DFT results

Crystal, Space group, System, Functional, Result
TaRu2, I41/amd, -, DFT-PBEsol, bulk modulus K 288 GPa
fcc palladium, -, -, DFT-HSE06, density of states N(E) averaged over approximately EF ± 0.4 eV 1.378 states/eV per atom
Y₂CBr₂, "R3̄m, #166", -, PET-OMAD-S+D3(BJ) (machine-learned potential), atomic volume 21.9 A^3/atom
GaZn₂Rh, "P4/mmm, #123", "neutral antisite rhodium on the zinc sublattice (RhZn), vs. pure elements, 32 atoms/cell", DFT-PBEsol, ΔEf -1.15 eV
L12 Rh₃Nb(111) slab, -, 8.9 Å slab, DFT-HSE06, electron work function 4.93 eV
Ba3Au2Zn2P4, P-3m1, -, DFT-HSE06, density of states N(E) averaged over approximately EF ± 0.4 eV 0.101 states/eV per atom
Rb2ZrCl4Br2, C2/m, "(010) surface, 14.5 Å film", DFT-PBEsol, specific surface energy 0.07 J/m²
AgRuSrP, "P4/nmm, #129", "neutral vacant strontium site (VSr), 32-atom supercell", PBEsol+DMFT, largest screened d-shell local moment in the paramagnetic phase 0.033 Bohr magnetons; max. instantaneous d moment 1.431 Bohr magnetons